Task: estimate the PBEsol on HSE06 geometries result for Fe on Hf's site in HfZrO4 (Pc) (polar orthorhombic phase, Hf and Zr in alternate (001) planes, charge +2, spin 2, about C1 symmetry, nucleus: Hf with 7 O at 2.10 to 2.23 Å, 3.7 Å from the atom with the most spin) (remark: a lower, rearranged state exists; the ground state is unsure).
Answer: integrated spin magnetization in the atom's Voronoi volume -0.004 electrons

Q: What does DD-PBE0 on HSE06 geometries give for carbon in an interstitial position (Cᵢ) in β-silicon nitride (P6₃/m) (charge 0, spin 1, about Cs symmetry, nucleus: Si with 4 N at 1.72 to 1.74 Å, 3.3 Å from the atom with the most spin, mean of 2 alike)?
A: The integrated spin magnetization in the atom's Voronoi volume is 0.001 electrons.

Q: What does r2SCAN on HSE06 geometries give for substitutional lanthanum on the hafnium site (LaHf) in monoclinic hafnia (charge 0, spin 1/2, about C1 symmetry, nucleus: Hf with 7 O at 2.02 to 2.29 Å, 3.89 Å from the atom with the most spin)?
A: The integrated spin magnetization in the atom's Voronoi volume is 0.004 electrons.

Q: What does r2SCAN on HSE06 geometries give for a chromium–boron defect pair (Crᵢ–B_Si) in diamond cubic silicon (charge 0, spin 5/2, about C3v symmetry, nucleus: Si with 1 B at 2.07 Å and 3 Si at 2.39 Å, 4.31 Å from the atom with the most spin)?
A: The integrated spin magnetization in the atom's Voronoi volume is 0.007 electrons.

Task: estimate the DD-PBE0 on HSE06 geometries result for substitutional oxygen on the phosphorus site (OP) in zinc-blende indium(III) phosphide (charge 0, spin 1/2, about Td symmetry, nucleus: P with 4 In at 2.56 to 2.57 Å, 8.32 Å from the atom with the most spin, mean of 12 alike).
Answer: integrated spin magnetization in the atom's Voronoi volume 0.007 electrons

Q: What does PBEsol on HSE06 geometries give for substitutional copper on the titanium site (CuTi) in anatase (titania) (charge -1, spin 1, about D2d symmetry, nucleus: Cu with 6 O at 1.96 to 1.99 Å, part of the defect and with the most spin)?
A: The integrated spin magnetization in the atom's Voronoi volume is 0.913 electrons.

Task: estimate the HSE result for a vacancy of O next to a vacancy of O in cubic Y2O3 (Ia-3) (charge +1, spin 1/2, about C2 symmetry, nucleus: Y with 5 O at 2.18 to 2.30 Å, 3.62 Å from the atom with the most spin, mean of 2 alike).
Answer: integrated spin magnetization in the atom's Voronoi volume 0.132 electrons, s-projected spin magnetization within the atom's PAW sphere 0.005 electrons, integrated p spin density inside the atomic PAW sphere 0.031 electrons, integrated d spin density inside the atomic PAW sphere 0.039 electrons and f component of the site's PAW-sphere spin magnetisation 0.003 electrons

Q: What does DD-PBE0 on HSE06 geometries give for substitutional silicon on the tin site (SiSn) in cassiterite (stannic oxide) (charge +1, spin 1/2, about C2v symmetry, nucleus: Sn with 6 O at 2.03 to 2.24 Å, 2.24 Å from the atom with the most spin, mean of 2 alike)?
A: The integrated spin magnetization in the atom's Voronoi volume is -0.006 electrons.

Q: What does DD-PBE0 on HSE06 geometries give for C on O's site next to N on O's site in alpha-Al2O3 (R-3c) (charge +2, spin 1/2, about C1 symmetry, nucleus: Al with 5 O at 1.86 to 2.00 Å and 1 N at 1.96 Å, 2.86 Å from the atom with the most spin)?
A: The integrated spin magnetization in the atom's Voronoi volume is 0.011 electrons.

Task: estimate the DD-PBE0 on HSE06 geometries result for substitutional cobalt on the gallium site (CoGa) in beta-gallium(III) oxide (charge +1, spin 1/2, on the Ga site with 6 O at a mean 2.00 Å, about Cs symmetry, nucleus: Co with 6 O at 1.84 to 1.95 Å, part of the defect and with the most spin).
Answer: integrated spin magnetization in the atom's Voronoi volume 1.093 electrons

Q: What does r2SCAN on HSE06 geometries give for P on Si's site in Si2N2O (Cmc21) (charge -2, spin 1/2, about C1 symmetry, nucleus: Si with 1 O at 1.62 Å and 3 N at 1.71 to 1.72 Å, 2.73 Å from the atom with the most spin) (remark: this charge is never the stable one)?
A: The integrated spin magnetization in the atom's Voronoi volume is 0.009 electrons.

Task: estimate the r2SCAN on HSE06 geometries result for a phosphorus–gallium divacancy (VP–VGa) in zinc-blende gallium(III) phosphide (charge +2, spin 1, about Cs symmetry, nucleus: P with 4 Ga at 2.36 to 2.37 Å, 3.89 Å from the atom with the most spin, mean of 2 alike).
Answer: integrated spin magnetization in the atom's Voronoi volume 0.041 electrons

Q: What does HSE give for Ir on Ga's site in InGaZnO4 (P2/m) (Ga and Zn ordered in rows, charge +1, spin 1/2, about Cs symmetry, nucleus: Ir with 5 O at 1.89 to 2.06 Å, part of the defect and with the most spin)?
A: The integrated spin magnetization in the atom's Voronoi volume is 0.653 electrons, the s-projected spin magnetization within the atom's PAW sphere is 0.030 electrons, the integrated p spin density inside the atomic PAW sphere is 0.010 electrons, the integrated d spin density inside the atomic PAW sphere is 0.621 electrons and the f component of the site's PAW-sphere spin magnetisation is 0.001 electrons.

Task: estimate the PBEsol on HSE06 geometries result for a vacancy–titanium defect pair (VIn–TiIn) in c-indium(III) oxide (charge -1, spin 1/2, on the In site with 6 O at a mean 2.18 Å and the In site with 6 O at a mean 2.19 Å, about C1 symmetry, nucleus: Ti with 6 O at 1.82 to 2.22 Å, part of the defect, 5.28 Å from the atom with the most spin) (remark: this charge is never the stable one).
Answer: integrated spin magnetization in the atom's Voronoi volume -0.001 electrons

Task: estimate the HSE result for interstitial Ti in 4H-SiC (P63mc) (4H polytype, charge +1, spin 3/2, about C3v symmetry, nucleus: Si with 4 C at 1.88 to 1.89 Å, 3.68 Å from the atom with the most spin, mean of 3 alike).
Answer: integrated spin magnetization in the atom's Voronoi volume 0.015 electrons, s-projected spin magnetization within the atom's PAW sphere 0.001 electrons, integrated p spin density inside the atomic PAW sphere 0.003 electrons and integrated d spin density inside the atomic PAW sphere 0.002 electrons

Task: estimate the HSE result for a vacancy of O next to a vacancy of O in hexagonal La2O3 (P-3m1) (charge -2, spin 1, on the O site with 6 La at a mean 2.73 Å and the O site with 4 La at a mean 2.39 Å, about Cs symmetry, nucleus: La with 6 O at 2.38 to 2.85 Å, 3.69 Å from the atom with the most spin).
Answer: integrated spin magnetization in the atom's Voronoi volume 0.082 electrons, s-projected spin magnetization within the atom's PAW sphere -0.001 electrons, integrated p spin density inside the atomic PAW sphere 0.004 electrons, integrated d spin density inside the atomic PAW sphere 0.029 electrons and f component of the site's PAW-sphere spin magnetisation 0.008 electrons

Task: estimate the PBEsol on HSE06 geometries result for a vacancy of As next to a vacancy of Ga in zinc-blende GaAs (F-43m) (charge -1, spin 1/2, about Cs symmetry, nucleus: Ga with 3 As at 2.40 to 2.41 Å, 4.24 Å from the atom with the most spin, mean of 2 alike) (remark: this charge is never the stable one).
Answer: integrated spin magnetization in the atom's Voronoi volume 0.100 electrons

Task: estimate the r2SCAN on HSE06 geometries result for substitutional nitrogen on the oxygen site (NO) in low quartz (silicon dioxide) (charge +1, spin 1, about C1 symmetry, nucleus: Si with 3 O at 1.58 to 1.59 Å and 1 N at 1.80 Å, 1.8 Å from the atom with the most spin) (remark: HSE06, which gave the structure, may spread the hole too far).
Answer: integrated spin magnetization in the atom's Voronoi volume -0.011 electrons

Task: estimate the DD-PBE0 on HSE06 geometries result for a vacancy of Si in HfSiO4 (I41/amd) (charge 0, spin 1, about C1 symmetry, nucleus: Hf with 8 O at 2.01 to 2.39 Å, 3.32 Å from the atom with the most spin) (remark: a lower, rearranged state exists; the state is in doubt).
Answer: integrated spin magnetization in the atom's Voronoi volume 0.009 electrons

Task: estimate the DD-PBE0 on HSE06 geometries result for substitutional chlorine on the oxygen site (ClO) in monoclinic zirconium dioxide (P2₁/c) (charge 0, spin 1/2, on the O site with 3 Zr at a mean 2.09 Å, about C1 symmetry, nucleus: Zr with 7 O at 2.06 to 2.30 Å, 5.58 Å from the atom with the most spin).
Answer: integrated spin magnetization in the atom's Voronoi volume 0.005 electrons

Task: estimate the r2SCAN on HSE06 geometries result for C on N's site next to a vacancy of N in wurtzite AlN (P63mc) (charge +3, spin 1/2, about Cs symmetry, nucleus: C with 4 Al at 1.89 to 2.08 Å, part of the defect and with the most spin).
Answer: integrated spin magnetization in the atom's Voronoi volume 0.620 electrons

Task: estimate the r2SCAN on HSE06 geometries result for a missing silicon atom (VSi) in zinc-blende Si₀.₅Ge₀.₅ (F4̄3m) (an ordered alloy, charge -1, spin 3/2, about Td symmetry, nucleus: Si with 4 Ge at 2.40 to 2.41 Å, 6.17 Å from the atom with the most spin, mean of 12 alike).
Answer: integrated spin magnetization in the atom's Voronoi volume 0.018 electrons

Q: What does PBEsol on HSE06 geometries give for a vacancy–iron defect pair (VN–FeGa) in wurtzite gallium(III) nitride (charge +2, spin 2, about Cs symmetry, nucleus: Ga with 4 N at 1.92 to 1.95 Å, 3.24 Å from the atom with the most spin)?
A: The integrated spin magnetization in the atom's Voronoi volume is 0.014 electrons.